First-principles data

A Zn atom (bonded to 4 O; 2.18 Å from the defect) at an O vacancy holding one H (charge +1; as H on metal; the missing O was bonded to 2 In, 1 Ga and 1 Zn; nearest metals In at 1.8 Å, Zn at 2.2 Å, Ga at 2.2 Å, In at 2.5 Å and Zn at 3.4 Å) in amorphous mixed oxide of indium, gallium and zinc in the atomic proportions 1:3:6 was studied in HSE06 on r2SCAN geometries (remark: such values missed their lab check; a learned potential made the glass; includes a lasting rearrangement of the glass), where its ⁶⁷Zn quadrupole coupling C_Q (eQV_zz/h) equals 25.5 MHz.
A Zn atom (bonded to 4 O; 3.36 Å from the defect) at an O vacancy (charge +2; the missing O was bonded to 1 Ga and 2 Zn; nearest metals Zn at 2.1 Å, Zn at 3.1 Å, Zn at 3.3 Å, Zn at 3.4 Å and In at 3.4 Å) in InGaZnO₄ in a low-density amorphous state at 5.24 g/cm³ was studied in LAK on r2SCAN geometries (remark: such values missed their lab check; a learned potential made the glass; includes a lasting rearrangement of the glass; the sign means little, as η is near 1), where its ⁶⁷Zn quadrupole coupling C_Q (eQV_zz/h) equals 25.5 MHz.
Within HSE06 on r2SCAN geometries, a Zn atom (bonded to 3 O and 1 H; to 4 O without the defect; 1.77 Å from the defect) at an O vacancy holding one H (charge +1; as H on metal; the missing O was bonded to 1 In, 1 Ga and 2 Zn; nearest metals Ga at 1.9 Å, Zn at 2.0 Å, In at 2.5 Å, Zn at 2.6 Å and Zn at 3.3 Å) in amorphous In-Ga-Zn oxide (In:Ga:Zn = 1:1:4) (remark: such values missed their lab check; a learned potential made the glass) is found to have a ⁶⁷Zn quadrupole coupling C_Q (eQV_zz/h) of 19.6 MHz.
Within HSE06 on r2SCAN geometries, a Zn atom (bonded to 4 O; 2.90 Å from the defect) at an O vacancy (charge +2; the missing O was bonded to 3 In; nearest metals In at 1.9 Å, In at 2.1 Å, In at 2.6 Å, Zn at 2.9 Å and Zn at 3.3 Å) in amorphous In-Zn oxide (In:Zn = 1:1) (remark: such values missed their lab check; a learned potential made the glass) is found to have a ⁶⁷Zn quadrupole coupling C_Q (eQV_zz/h) of 22.2 MHz.
A Zn atom (bonded to 4 O; 3.98 Å from the defect) at an O vacancy (charge 0; the missing O was bonded to 4 Zn; nearest metals Zn at 1.5 Å, Zn at 1.6 Å, Zn at 2.3 Å, Zn at 2.4 Å and Zn at 3.6 Å) in amorphous Ga-Zn oxide (Ga:Zn = 1:5) was studied in DFT-r2SCAN (remark: such values missed their lab check; a learned potential made the glass), where its ⁶⁷Zn quadrupole coupling C_Q (eQV_zz/h) equals 29.0 MHz and its asymmetry parameter η of the electric field gradient tensor equals 0.28.
A Zn atom (bonded to 4 O; 3.34 Å from the defect) at an O vacancy (charge +2; the missing O was bonded to 2 In and 2 Zn; nearest metals Zn at 2.1 Å, In at 2.1 Å, In at 2.5 Å, Zn at 2.7 Å and Zn at 3.3 Å) in amorphous mixed oxide of indium, gallium and zinc in the atomic proportions 1:1:2 was studied in LAK on r2SCAN geometries (remark: such values missed their lab check; a learned potential made the glass), where its ⁶⁷Zn quadrupole coupling C_Q (eQV_zz/h) equals -26.2 MHz.
Within DFT-r2SCAN, a Zn atom (bonded to 3 O; to 4 O without the defect; 1.45 Å from the defect) at an O vacancy (charge 0; the missing O was bonded to 1 In, 1 Ga and 2 Zn; nearest metals Ga at 1.4 Å, Zn at 1.4 Å, In at 2.5 Å, Zn at 2.7 Å and Zn at 3.4 Å) in amorphous mixed oxide of indium, gallium and zinc in the atomic proportions 1:3:2 (remark: such values missed their lab check; a learned potential made the glass) is found to have a ⁶⁷Zn quadrupole coupling C_Q (eQV_zz/h) of 12.0 MHz and an asymmetry parameter η of the electric field gradient tensor of 0.68.
A Zn atom (bonded to 4 O at 1.97 to 2.06 Å) in amorphous mixed oxide of indium, gallium and zinc in the atomic proportions 5:1:6 (defect-free, melt-quenched sample 1) was studied in LAK on r2SCAN geometries (remark: such values missed their lab check; a learned potential made the glass), where its ⁶⁷Zn quadrupole coupling C_Q (eQV_zz/h) equals 32.9 MHz.
Within DFT-r2SCAN, a Zn atom (bonded to 4 O at 1.88 to 2.06 Å) (the lower in coupling of 2 such) in amorphous In-Ga-Zn oxide (In:Ga:Zn = 2:1:1) (defect-free, quenched sample 3) (remark: such values missed their lab check; a learned potential made the glass) is found to have a ⁶⁷Zn quadrupole coupling C_Q (eQV_zz/h) of 20.1 MHz and an asymmetry parameter η of the electric field gradient tensor of 0.56.
A Zn atom (with a share of the trapped electrons; neighbours O at 2.04, 2.04 and 2.07 Å; nearest metal Zn at 2.43 Å; 3.61 Å from the defect) at interstitial H (charge -1; as a hydroxyl; nearest metals Zn at 2.3 Å, Zn at 2.4 Å, Zn at 2.5 Å, In at 2.5 Å and Zn at 2.7 Å) in amorphous In-Ga-Zn oxide (In:Ga:Zn = 2:1:3) was studied in LAK on r2SCAN geometries (remark: such values missed their lab check; a learned potential made the glass; it may ionize in a larger cell; metals trap two of the electrons, and in HSE06 such forms are almost never as stable as charge +1; includes a lasting rearrangement of the glass), where its ⁶⁷Zn quadrupole coupling C_Q (eQV_zz/h) equals -9.5 MHz and its asymmetry parameter η of the electric field gradient tensor equals 0.57.
A Zn atom (bonded to 4 O; 2.36 Å from the defect) at interstitial H (charge -1; as H on metal; nearest metals Zn at 1.6 Å, Zn at 1.9 Å, Zn at 2.4 Å, Zn at 2.4 Å and Zn at 2.9 Å) in amorphous In-Zn mixed oxide with a molar In-to-Zn ratio of 1:5 was studied in HSE06 on r2SCAN geometries (remark: such values missed their lab check; a learned potential made the glass; usually not the lowest form at this charge), where its ⁶⁷Zn quadrupole coupling C_Q (eQV_zz/h) equals 23.9 MHz.
A Zn atom (bonded to 4 O at 1.93 to 1.98 Å) in amorphous mixed oxide of indium, gallium and zinc in the atomic proportions 3:1:2 (defect-free, melt-quenched sample 6) was studied in LAK on r2SCAN geometries (remark: such values missed their lab check; a learned potential made the glass; the sign means little, as η is near 1), where its ⁶⁷Zn quadrupole coupling C_Q (eQV_zz/h) equals -20.5 MHz.
Within HSE06 on r2SCAN geometries, a Zn atom (bonded to 4 O; 2.61 Å from the defect) at interstitial H (charge +1; as a hydroxyl; nearest metals Zn at 2.3 Å, Zn at 2.4 Å, Ga at 2.5 Å, Zn at 2.5 Å and Zn at 2.6 Å) in amorphous Ga-Zn oxide (Ga:Zn = 1:2) (remark: such values missed their lab check; a learned potential made the glass) is found to have a ⁶⁷Zn quadrupole coupling C_Q (eQV_zz/h) of 16.8 MHz.